compound  symmetry  case  theory  electronic DOS in a window of about ±0.2 eV centered on the Fermi energy [states/eV per atom]
Ag₇Al  Fmmm  under +1.5% shear between [010] and [100]  SG4  0.288